Computed values

Q: What does PET-OMAD-S (machine-learned potential) give for a neutral Pt vacancy (site 1 of 5) in Pt5Ni3Si8 (Pm) (32-atom cell, from the pure elements)?
A: The defect formation energy is 2.13 eV.

Q: What does LDA give for Mo2Nb2S5Se3 (P1)?
A: The mean density of states in a window of roughly ±0.4 eV centred on EF is 0.592 states/eV per atom.

Task: estimate the GGA-PBEsol result for the (100) face of SnCdNaKS4 (I-4) (17.4 Å thick).
Answer: calculated smallest direct gap 1.918 eV

Task: estimate the r²SCAN result for Sc2SiSe (Cmcm).
Answer: average volume per atom 19.2 A^3/atom